| Compound | Case | Functional | Remark | Result |
|---|---|---|---|---|
| Ge(OH)$_{3}$-GeH$_{3}$ as a germanium cluster model, Ge-Ge bond oxidized by H$_{2}$O$_{2}$(aq) with F⁻(aq) | 1 mol dm⁻³ preassociated etchant, 3 further water molecules treated explicitly, oxidation in more than one elementary step | ωB97M-V/SMD//B3LYP-D4 | this method missed its lab check; the change with temperature is unreliable; probably too high, as this functional overestimates saddles with a long O-O bond; ωB97M-V's barriers for Ge and SiGe are far above those from measured etch rates | largest free energy barrier at 80 °C measured from the reactants or any preceding minimum 131.1 kJ/mol; lg(k/s⁻¹) per bond from Eyring theory at 80 °C and c(preassociated etchant) = 1 mol/L -6.5 |
| hydroxylated monoclinic ZrO$_{2}$ ($\bar{1}$11) facet with 4.5 μ-OH groups per nm² | Cl atom (in CH3AlCl; bonded to Al, and to Zr of the surface) of the adsorbed product of the step O-H* + AlMe2Cl → O-AlMeCl* + CH4, adsorption density 0.75 nm⁻² | HSE06 ΔSCF on r2SCAN+rVV10 geometries | its lab check passed, but had no case like this; the product may have lower forms | binding energy E$_{b}$ of the chlorine 2p3/2 level with respect to the vacuum level of the surface without adsorbates (calibrated to one measured line) 204.01 eV |
| (0001)-oriented wurtzite Al$_{0.67}$Sc$_{0.33}$N between short-circuited titanium-terminated TiN(111) electrodes | d = 8 cation planes, chain-ordered alloy, rock-salt TiN strained to the film, ideal abrupt interfaces, one domain, Nb for the metal of the first electrode plane at the top interface, polarized away from the top interface | HSE06 band edges on the r2SCAN+rVV10 line-up | this method missed its lab check; the electrode is strained by up to 5.6% | conduction-band offset from the electrode Fermi level (P away from the interface) 1.07 eV; Schottky barrier for electrons Φ$_{Bn}$ (P toward the contact) 2.10 eV; hole Schottky barrier height with polarization pointing away from the interface 3.23 eV; p-type SBH (polarization into the interface) 2.20 eV |
| uncovered (110) face of molybdenum | band of the symmetric C-H stretch of CH3 bonded to Si (one mode per cell) at the reacting site after the step SiMe3(NMe2) → SiMe3* + NMe2*, lateral cell size 1.1 nm² | PBEsol | not checked against measurements; the product may have lower forms | IR intensity per cell from the dynamic dipole normal to the surface 6.8 km/mol |
| amorphous phase of TiO$_{2}$ | reaction Ti-O + CH3OH → Ti-OCH3 + H-O of one molecule with one Ti-O bond, for cleavage of one 1.84 Å bond selected for a low transition-state energy, where the attacked Ti has 6 O neighbors and the departing O has 2 Ti neighbors, with an Ti–O–Ti angle of 101° | PBE0-D3(BJ) on r2SCAN+rVV10 geometries | barely checked against measurements; a learned potential made the glass; other bonds change too; probably about 0.2 eV too low, to judge by coupled cluster on molecules; the search is unsure in glasses with a metal; includes a lasting rearrangement of the glass | ΔE‡ (relative to the separated gas molecule and glass) 0.19 eV |
| amorphous mixed oxide of indium, gallium and zinc in the atomic proportions 2:3:1 | Ga atom (bonded to 5 O; 3.77 Å from the defect) at an O vacancy holding one H (charge +1; as H on metal; the missing O was bonded to 1 In and 2 Ga; nearest metals Ga at 1.8 Å, In at 2.2 Å, Ga at 2.5 Å, Ga at 3.4 Å and Ga at 3.8 Å) | HSE06 on r2SCAN geometries | such values missed their lab check; a learned potential made the glass | C_Q(⁷¹Ga) -36.3 MHz |
| dried a-SiO$_{2}$ with strained, exposed Si atoms and 1.4 free OH groups per nm² | Cl atom (bonded to Hf, and to Si of the surface; Cl-Hf 2.65 Å, Cl-surface Si 2.21 Å) of intact adsorbed HfCp2Cl2, adsorption density 0.69 nm⁻² | PBEsol ΔSCF on r2SCAN+rVV10 geometries | its lab check passed, but had no case like this; one small patch, and a learned potential made the glass; the surface is metastable, as it has a lower form | binding energy E$_{b}$ of the chlorine 2p3/2 level with respect to the vacuum level of the surface without adsorbates (calibrated to one measured line) 205.98 eV |
| the gas-phase dissociative electron attachment e⁻ + Si(OMe)3(acac) → Si(OMe)2(acac)⁻ (rearranged) + OCH3 | acac: acetylacetonato | PBE0-D3(BJ)//ωB97X-D3(BJ) | not checked against measurements | thermodynamic energy threshold E$_{thr}$ at 0 K 2.42 eV |